Calculated properties

With r2SCAN, we obtain for Zn substituting for In in Zr6PdIn (Pm-3) (1 in 4) a density of states within about 0.4 eV of the Fermi level of 1.039 states/eV per atom.
Calculations on a (110) slab of RuIr4 (#87) (d_slab = 17.1 Å) with HSE12 yield a calculated band gap of 0.0 eV.
With bond-order (force field), we obtain for Cd6TeSe5 (#1) a bulk modulus of 60 GPa.
Calculations on W substituting for Ti in Ti2Si3 (P63/mmc) (1 in 16) with AM05 (remark: doubtful: it includes the strain energy of another functional's geometry) yield a substitution energy of 1.1 eV.
With HISS, we obtain for an atomically thin sheet of VPO5 (#129) (1L) a calculated smallest direct gap of 4.431 eV and a hole mass (harmonic mean over directions) of 1.557 m_e.
With r2SCAN, we obtain for a neutral Zn-on-Ru antisite (Zn(Ru)) in Sc4RuZn (#123) (24-atom host supercell, chemical potentials taken from the elemental phases) a defect formation energy of 0.8 eV.
With r²SCAN+SOC, we obtain for a (010) slab of Sr2GaSbP (#11) (d_slab = 8.8 Å) a calculated band gap of 0.9 eV.
With HSE06, we obtain for a (11-20) slab of LaTaSi3 (approximately 9 Å thick, indexed in the unit cell of the ordered structure) a work function of 4.3 eV.
With MACE-MPA-0 (machine-learned potential), we obtain for Fe4Ni3Pt (#139) a transverse speed of sound in a polycrystal of 2.810 km/s and an elastic Debye temperature of 407.2 K.
Calculations on a Na dopant on a Mo site (Na(Mo)) in TaMoN (#129) (1/8 substitution) with GAM yield a substitution energy of 4.8 eV.
Calculations on Bi substituting for Se (site 3 of 4) in InGa7Se4S4 (Pm) (1 in 8) with rVV10 yield a substitution energy of 2.0 eV.
With HSE06, we obtain for a (110) slab of MgSc3Ir2 (approximately 9 Å thick, indexed in the ordered unit cell, with Rh on the outermost Ir sites) a calculated band gap of 0.0 eV.
Calculations on a (001) slab of LiVSi2O6 (#15) (d_slab = 4.9 Å) with PBEsol yield a net moment of 0.2 μB per atom.
With PBEsol, we obtain for Ga2Al2As3Sb (#8) a lattice constant a of 7.086 Å, a lattice constant b of 4.103 Å, a lattice constant c of 13.61 Å, a density of 4.602 g/cm³, a mean distance to the nearest neighbour of 2.478 Å and a mean distance from Sb to its 4 nearest neighbours of 2.602 Å.
Calculations on a (110) slab of ZrTa3Ga2 (#42) (d_slab = 6.7 Å) with HISS (remark: doubtful: it includes the strain energy of another functional's geometry) yield a surface energy of 2.6 J/m².
With SevenNet-0 (machine-learned potential), we obtain for TaCo3 (#139) an energy of formation of -0.2 eV per atom.
With PBEsol, we obtain for monoclinic V6C5 (#12) a lowest optical phonon at the zone centre (negative if imaginary) of 245.8 cm⁻¹.
With r²SCAN+D3(BJ), we obtain for a (110) slab of Hg2As3Br (#15) (d_slab = 12.1 Å) an ionization potential of 5.8 eV.
Calculations on a neutral Br-on-Pb antisite (Br(Pb)) in BaPbHgO2Br2 (#8) (28-atom host supercell, chemical potentials taken from the elemental phases) with HSE06 yield a defect formation energy of 4.3 eV.
Calculations on a neutral Al-on-Ge antisite (Al(Ge)) in LaAlGe (#194) (48 atoms per supercell) with HSE06 (remark: doubtful) yield a density of states within about 0.4 eV of the Fermi level of 0.214 states/eV per atom.
Calculations on Sb substituting for P (site 3 of 5) in Mo8P5 (Pm) (1 in 10) with r2SCAN yield a density of states within about 0.4 eV of the Fermi level of 0.589 states/eV per atom.
With r2SCAN, we obtain for a (110) slab of RhCo (approx. thickness: 9 Å, orientation: {100} (parent cubic basis), substitution: Al for outermost Co) a net moment of 0.9 μB per atom.
Calculations on the (100) surface of NbTe4 (P4/mcc) (6.5 Å film) with BEEF-vdW yield a surface energy of 0.2 J/m².
Calculations on a (10-10) slab of PdNi2Au3Sn6 (#164) (d_slab = 10.7 Å) with r2SCAN yield a mean distance to the nearest neighbour of 2.630 Å, a distance between the film's outermost nuclei of 9.417 Å and a shortest distance between two atoms of 2.557 Å.